DFT results

With GGA-PBEsol, we obtain for tetragonal Ba2OsN2 (I4/mmm) a B0 of 65 GPa. With r²SCAN, we obtain for tetragonal CuGa4AlTe8 (P-42m) a median energy of optical transitions of 3.890 eV. Calculations on trigonal La9Mn2Sn3 (P-3m1) with r²SCAN yield a crystal density of 6.721 g/cc, a mean NN distance of 2.824 Å, an a-axis length of 7.360 Å, a unit-cell edge length c of 9.039 Å and an average of the 6 shortest interatomic distances from the Mn site of 2.595 Å. With r²SCAN, we obtain for Ag7Cu (Pmmm) a theoretical band-gap energy of 0.0 eV. Calculations on Sn2ZrS4Te2 (P-3m1) with MACE-MPA-0 (machine-learned potential) (remark: doubtful: it includes the strain energy of another functional's geometry) yield an enthalpy of formation of -0.6 eV atom⁻¹. With GGA-PBEsol, we obtain for Ni2GeO4 (Fd-3m) an average volume per atom of 10 Å3/atom. With r²SCAN, we obtain for tetragonal Ta2TiMo5 (I4/mmm) a theoretical band-gap energy of 0.0 eV. With r²SCAN, we obtain for trigonal SrRhPdO6 (P312) a net spin moment of 0.3 μB/atom.